Within r2SCAN, trigonal I1 In1 O6 Pb1 (#149) is found to have a single-crystal elastic constant C13 of 57.28 GPa, a single-crystal elastic constant C33 of 95.77 GPa, a single-crystal elastic constant C44 of 37.47 GPa, a Poisson's ratio (Voigt–Reuss–Hill average) of 0.326, a longitudinal wave speed c$_{L}$ in a polycrystal of 4.641 km/s and a polycrystalline transverse sound velocity of 2.356 km/s.